Computed values

1. tetragonal RbBiRu2O6 (#123): SevenNet-l3i5 (machine-learned potential) mean atomic volume 12.7 Å³ per atom
2. orthorhombic FeCoNi2 (#25), under biaxial strain of +2.4% in the (100) plane: DFT (PBEsol) d_max from Ni to its first coordination shell 2.551 Å, strain component in the direction normal to (100) -2.906 %
3. BiSbSeTe2, 2D slab, uniaxially strained in-plane by +3.2%, normal to a shortest lattice vector: MACE-MPA-0 (machine-learned potential) lowest ω_opt(Γ) (< 0 if imaginary) 37.47 cm⁻¹
4. monoclinic YScSi2O7 (#5), (010) plane strained biaxially by +3%, remaining dimensions unchanged: GW (G₀W₀@PBEsol) computed minimum direct band gap 7.295 eV
5. trigonal Li2SnGa2As (#156): DFT (PBEsol) E_f -0.28 eV atom⁻¹
6. orthorhombic ordered Nb0.75Ta0.25O2 (#21): PET-OMat-S (machine-learned potential) mean atomic volume 12.5 Å³ per atom
7. CoNi3Si4 (R3): DFT-LDA (remark: doubtful: it includes the strain energy of another functional's geometry) E_f -0.50 eV atom⁻¹
8. Ni2H (R-3m), no spin: DFT-LDA E − E(FM start) 0.48 meV per Ni atom
9. CuAgCl2 (P-4m2), at 2 GPa: GFN1-xTB (tight binding) (remark: doubtful: it relaxed to a cell whose proportions differ from the given one's by over 8%) lowest ω_opt(Γ) (< 0 if imaginary) 51.42 cm⁻¹
10. tetragonal TiNbO4 (#119), +4.5% strain along [001], no Poisson relaxation: MACE-MPA-0 (machine-learned potential) strain energy 11.57 meV atom⁻¹, stress along the uniaxial loading direction (positive for tension) 6.255 GPa
11. tetragonal LuYCo8B8 (#115): DFT (PBE) net magnetic moment μ 0.00 Bohr magnetons per atom
12. Mo3PtS8 (P-6m2): PBE+D3(BJ) density 5.846 g/cm3, average nearest-neighbour interatomic distance 2.411 Å, lattice constant a 3.184 Å, lattice parameter c 23.92 Å, mean Pt-site bond distance (CN = 6) 2.423 Å
13. hexagonal CaIn2 (#194), under biaxial strain of -1.2% in the (0001) plane: r2SCAN meta-GGA mean atomic volume 26.6 Å³ per atom
14. tetragonal MgSc2ZrO6 (#123): SevenNet-0+D3(BJ) (machine-learned potential) lowest ω_opt(Γ) (< 0 if imaginary) -277.5 cm⁻¹
15. W2Mo2Se3STe4, 2D slab, both in-plane lattice constants changed by +1%: DFT (PBE) strain energy 2.331 meV atom⁻¹, average in-plane stress σ2D (+ tensile, − compressive) 1.161 N/m
16. trigonal Sc2Ge2S5 (#164): r2SCAN+rVV10 computed minimum direct band gap 1.077 eV
17. orthorhombic BaSrCuO3 (#44), under biaxial strain of -0.75% in the (001) plane: SevenNet-l3i5 (machine-learned potential) mean atomic volume 16.2 Å³ per atom
18. tetragonal MnO2 (#102): PBE0 net magnetic moment μ 0.00 Bohr magnetons per atom
19. cubic Sr2NbAuO6 (#225): PBE+rVV10L (remark: doubtful: it includes the strain energy of another functional's geometry) E_f -2.08 eV atom⁻¹
20. Al3InN4 (Pm-3m), at 3 GPa: PBEsol+D3(BJ) (remark: doubtful) direction-averaged hole mass mh (harmonic mean) 0.391 mₑ
21. C (Fd-3m): DFT (PBEsol) compression modulus 451 GPa; vs measured: bulk modulus 442 GPa (diamond)
22. HfO2 (P42/nmc), -2% biaxial strain in the (110) plane: DFT (PBEsol) mean biaxial stress (tension positive) -10.38 GPa
23. rutile-type CuF2 (#136): DFT (PBEsol) density 5.032 g/cm3, average nearest-neighbour interatomic distance 1.945 Å, lattice constant a 4.640 Å, lattice parameter c 3.113 Å, mean Cu-site bond distance (CN = 6) 2.016 Å; vs measured: CuF2 (P21/c): density 4.85 g/cm³
24. 2H-AgCoO2 (#194), under biaxial strain of +2.25% in the (0001) plane: DFT (PBEsol) strain component in the direction normal to (0001) -1.384 %